Computed values

| Compound | Symmetry | Case | Theory | Surface formation energy [J/m^2] |
|---|---|---|---|---|
| CdZn<sub>2</sub>STe<sub>2</sub> | I-4m2 | (100) face, 8.4 Å thick | PBEsol | 0.27 |
| VMo<sub>4</sub> | R-3m | (0001) face, 4.5 Å thick | r²SCAN | 3.23 |